First-principles data

Task: estimate the Boltzmann equation in r2SCAN, with Ba's mass set to 39 result for KBa2GaO4 (Pnma) (temperature: 300, mass of: Ba, mass: 39.0).
Answer: r2SCAN BTE 4ph share of heat-carrying phonon scattering at T = 300 K with mass substitution on one element 16.6 %, mean free path Λ_50 at which the normalized cumulative κ_lat reaches 0.5 (r²SCAN BTE, one element's mass modified, T = 300 K) 12.2 nm, κ_L along a at 300 K (BTE, r2SCAN, one element's mass modified) 1.63 W/(m K), b-axis lattice thermal conductivity at 300 K (BTE, r2SCAN) with the atomic mass of one element changed 1.81 W/(m K) and c-axis lattice thermal conductivity at 300 K from the Boltzmann transport equation in r2SCAN with the atomic mass of one element altered 1.62 W/(m K)